{"compound": "POF3 adsorbed on Rh(211)", "method": "rev-vdW-DF2", "remark": "some starts fell apart, so it may be short-lived", "shortest bond from adsorbate O to surface Rh [Å]": 2.06, "shortest bond from adsorbate P to surface Rh [Å]": 2.29, "O-P bond length within the adsorbate [Å]": 1.78, "longest P-F bond length within the adsorbate [Å]": 1.66}